Formula; Symmetry; Case; Theory; Result; experiment
Lu2Fe3Si5; Ibam; -; PET-OMat-S (machine-learned potential); lowest optical phonon at the zone centre (negative if imaginary) 82.02 cm⁻¹; -
Al2As5B2Ga; Imm2; -; PBEsol; lowest optical phonon at the zone centre (negative if imaginary) 63.29 cm⁻¹; -
GeSi4C5; R3m; -; PBE; "lowest optical phonon at the zone centre (negative if imaginary) 133.3 cm⁻¹; mean electronic relative permittivity 7.292"; -
NbSe2; R-3m; -; rev-vdW-DF2; lowest optical phonon at the zone centre (negative if imaginary) 142.5 cm⁻¹; -
GaN3Sc2; P-3m1; -; PET-MAD-S 1.6 (machine-learned potential); lowest optical phonon at the zone centre (negative if imaginary) 117.1 cm⁻¹; -
rock-salt LiCl; Fm-3m; +2% uniaxial strain along [111]; PET-MAD-S 1.6 (machine-learned potential); lowest optical phonon at the zone centre (negative if imaginary) 180.4 cm⁻¹; -
CNiPb; F-43m; -; PBE; lowest optical phonon at the zone centre (negative if imaginary) -182.2 cm⁻¹; -
HfPtSe4; P2/m; -; PET-OMat-S+D3(BJ) (machine-learned potential); lowest optical phonon at the zone centre (negative if imaginary) -60.22 cm⁻¹; -
LiCa2LaTi4O12; I4/mmm; -; LDA; lowest optical phonon at the zone centre (negative if imaginary) -198.8 cm⁻¹; -
CdHgS2; P3m1; -2% uniaxial strain along [0001]; Stillinger-Weber (force field); lowest optical phonon at the zone centre (negative if imaginary) 74.85 cm⁻¹; -
Pb3SSe2; P-3m1; -; PBE; lowest optical phonon at the zone centre (negative if imaginary) 39.75 cm⁻¹; -
4H-SiC; P63mc; at 6 GPa; PBE; "lowest optical phonon at the zone centre (negative if imaginary) 190.8 cm⁻¹; mean electronic relative permittivity 7.058"; SiC (4H, P63mc) at ambient pressure: electronic permittivity = 6.78 (along c)